According to LAK on r²SCAN+rVV10 geometries, 2H-phase WS$_2$ (P63/mmc) with 1% P-for-S substitution (dopant concentration 3.7×10²⁰ cm⁻³) (bulk layered material, ordered neutral dopants, lattice constants fixed at pristine r2SCAN+rVV10 values, SOC neglected) (remark: the same calculation in HSE06 missed its lab check) has a conductivity effective mass of the undoped host with the same number of holes in the rigid-band model of 0.692 m0 and an unscreened free-carrier plasma energy from rigid emptying of the undoped host's valence bands to the same hole concentration of 0.856 eV.

According to r²SCAN on r²SCAN+rVV10 geometries, 2H-MoSe$_2$ (P63/mmc) containing 2.0×10²¹ cm⁻³ substitutional Re_Mo defects (12.5% of Mo sites) (bulk layered material, ordered neutral dopants, lattice constants fixed at pristine r2SCAN+rVV10 values, SOC neglected) (remark: the same calculation in HSE06 missed its lab check; the sampled k-points may miss some valleys) has an optical effective mass of the undoped host with the same number of electrons added in a jellium background of 0.773 m0 and an unscreened plasma energy ħω_p of the undoped host at the same electron density in jellium of 1.90 eV.

At the TASK on r²SCAN geometries level, hexagonal SiC (4H, P6₃mc) with 1.3×10²¹ P atoms/cm³ occupying 2.78% of the C positions (periodic neutral impurity centers of 3m symmetry, hexagonal site with a first shell of 4 Si, pristine r2SCAN lattice vectors, non-SOC calculation) (remark: the same calculation in HSE06 missed its lab check; another form is close in energy, and other methods may prefer it) shows a m*$_{opt}$ (undoped host, rigid bands, same electron concentration) of 0.428 m0 and an unscreened ħω_p (undoped host, rigid bands, same electron concentration) of 2.08 eV.

According to LAK on r²SCAN geometries, 3C-SiC (F-43m) with P on 6.25% of the Si sites (3.0×10²¹ cm⁻³) (periodic array of neutral dopants, at the undoped r2SCAN lattice, no spin-orbit coupling) (remark: the same calculation in HSE06 missed its lab check) has a m*$_{opt}$ (undoped host, rigid bands, same electron concentration) of 0.419 m0 and an unscreened ħω_p (undoped host, rigid bands, same electron concentration) of 3.15 eV.

According to r2SCAN, 3C-SiC (F-43m) containing 1.8×10²¹ cm⁻³ of substitutional B_Si (3.7% of the Si sublattice) (neutral dopants in a periodic supercell, undoped r2SCAN lattice parameters, without SOC) (remark: the same calculation in HSE06 missed its lab check) has a conductivity effective mass of the undoped host with the same number of holes in the rigid-band model of 0.715 m0 and an unscreened free-carrier plasma energy from rigid emptying of the undoped host's valence bands to the same hole concentration of 1.86 eV.

At the HSE06 on r²SCAN geometries level, 4H-SiC (P63mc) with Al on 2.08% of the Si sites (1.0×10²¹ cm⁻³) (periodic array of neutral dopants, site beside 4 C (hexagonal), at the undoped r2SCAN lattice, site symmetry 3m, no spin-orbit coupling) (remark: this method missed its lab check; another form is close in energy, and other methods may prefer it) shows a conductivity effective mass of the undoped host with the same number of holes in the rigid-band model of 1.03 m0 and an unscreened free-carrier plasma energy from rigid emptying of the undoped host's valence bands to the same hole concentration of 1.16 eV.

At the r²SCAN on r²SCAN+rVV10 geometries level, 2H-phase WS$_2$ (P63/mmc) with 1.56% Cl-for-S substitution (dopant concentration 5.7×10²⁰ cm⁻³) (bulk layered material, ordered neutral dopants, lattice constants fixed at pristine r2SCAN+rVV10 values, SOC neglected) (remark: the same calculation in HSE06 missed its lab check; the sampled k-points may miss some valleys) shows an optical effective mass of the undoped host with the same number of electrons added in a jellium background of 0.602 m0 and an unscreened plasma energy ħω_p of the undoped host at the same electron density in jellium of 1.15 eV.

At the LAK on r²SCAN+rVV10 geometries level, 2H-WS$_2$ (P63/mmc) containing 2.3×10²¹ cm⁻³ substitutional Ta_W defects (12.5% of W sites) (bulk layered material, ordered neutral dopants, lattice constants fixed at pristine r2SCAN+rVV10 values, SOC neglected) (remark: the same calculation in HSE06 missed its lab check) shows a conductivity effective mass of the undoped host with the same number of holes in the rigid-band model of 0.848 m0 and an unscreened free-carrier plasma energy from rigid emptying of the undoped host's valence bands to the same hole concentration of 1.93 eV.

At the LAK on r²SCAN+rVV10 geometries level, 2H-MoS2 (P63/mmc) with Ta on 12.5% of the Mo sites (2.3×10²¹ cm⁻³) (bulk layered crystal, periodic array of neutral dopants, at the undoped r2SCAN+rVV10 lattice, no spin-orbit coupling) (remark: the same calculation in HSE06 missed its lab check) shows a conductivity effective mass of the undoped host with the same number of holes in the rigid-band model of 0.968 m0 and an unscreened free-carrier plasma energy from rigid emptying of the undoped host's valence bands to the same hole concentration of 1.81 eV.

According to LAK on r²SCAN+rVV10 geometries, 2H-MoSe$_2$ (P63/mmc) substitutionally doped with vanadium to 5.0×10²⁰ cm⁻³ (3.12% of the molybdenum sites) (bulk layered material, ordered neutral dopants, lattice constants fixed at pristine r2SCAN+rVV10 values, SOC neglected) (remark: the same calculation in HSE06 missed its lab check) has a conductivity effective mass of the undoped host with the same number of holes in the rigid-band model of 0.987 m0 and an unscreened free-carrier plasma energy from rigid emptying of the undoped host's valence bands to the same hole concentration of 0.840 eV.

According to HSE06 on r²SCAN geometries, F-43m SiGe with [P_Ge] = 1.5×10²¹ cm⁻³ (6.25% of Ge sites) (chemically ordered alloy, periodic neutral impurities, r2SCAN lattice of the undoped host, spin-orbit coupling neglected) (remark: this method missed its lab check; the sampled k-points may miss some valleys) has an optical effective mass of the undoped host with the same number of electrons added in a jellium background of 0.374 m0 and an unscreened plasma energy ħω_p of the undoped host at the same electron density in jellium of 2.32 eV.

At the r²SCAN on r²SCAN+rVV10 geometries level, 2H-phase MoTe$_2$ (P63/mmc) with 3.12% Ta-for-Mo substitution (dopant concentration 4.1×10²⁰ cm⁻³) (bulk layered material, ordered neutral dopants, lattice constants fixed at pristine r2SCAN+rVV10 values, SOC neglected) (remark: the same calculation in HSE06 missed its lab check) shows a conductivity effective mass of the undoped host with the same number of holes in the rigid-band model of 1.33 m0 and an unscreened free-carrier plasma energy from rigid emptying of the undoped host's valence bands to the same hole concentration of 0.649 eV.

At the HSE06 on r²SCAN geometries level, F-43m SiGe with [Ga_Ge] = 1.5×10²¹ cm⁻³ (6.25% of Ge sites) (chemically ordered alloy, periodic neutral impurities, r2SCAN lattice of the undoped host, spin-orbit coupling neglected) (remark: this method missed its lab check) shows a conductivity effective mass of the undoped host with the same number of holes in the rigid-band model of 0.349 m0 and an unscreened free-carrier plasma energy from rigid emptying of the undoped host's valence bands to the same hole concentration of 2.41 eV.

At the TASK on r²SCAN geometries level, 1.5×10²¹ cm⁻³ In-doped Si$_3$Ge (P-4m2 host, Ge-site dopant fraction 12.5%) (chemically ordered alloy, periodic neutral impurities, r2SCAN lattice of the undoped host, spin-orbit coupling neglected) (remark: the same calculation in HSE06 missed its lab check) shows a conductivity effective mass of the undoped host with the same number of holes in the rigid-band model of 0.344 m0 and an unscreened free-carrier plasma energy from rigid emptying of the undoped host's valence bands to the same hole concentration of 2.46 eV.

At the HSE06 on r²SCAN geometries level, 3C-SiC (F-43m) with Sb on 3.12% of the Si sites (1.5×10²¹ cm⁻³) (periodic array of neutral dopants, at the undoped r2SCAN lattice, no spin-orbit coupling) (remark: this method missed its lab check) shows a m*$_{opt}$ (undoped host, rigid bands, same electron concentration) of 0.362 m0 and an unscreened ħω_p (undoped host, rigid bands, same electron concentration) of 2.40 eV.

According to LAK on r²SCAN geometries, heavily Al-doped Si$_3$Ge (P-4m2) with 3.12% substitution on the Ge sublattice (3.8×10²⁰ cm⁻³) (chemically ordered alloy, periodic neutral impurities, r2SCAN lattice of the undoped host, spin-orbit coupling neglected) (remark: the same calculation in HSE06 missed its lab check) has a conductivity effective mass of the undoped host with the same number of holes in the rigid-band model of 0.340 m0 and an unscreened free-carrier plasma energy from rigid emptying of the undoped host's valence bands to the same hole concentration of 1.24 eV.